Q: What does DFT-r2SCAN give for interstitial N paired with W substituting for Mo in cubic Mo (space group #229) (108 atoms in the defect-free supercell)?
A: The W–N separation in the most stable configuration found is 4.85 Å.

Q: What does ωB97X-V give for the gas-phase ligand exchange W(CH3)6 + SiH3N(CH3)2 → W(N(CH3)2)(CH3)5 + SiH3CH3?
A: The d(W–N) of the new bond in the first product is 1.93 Å, the Mayer bond index for the W-N bond formed in the first product is 1.26 and the W Hirshfeld charge (first product) is 0.62 e.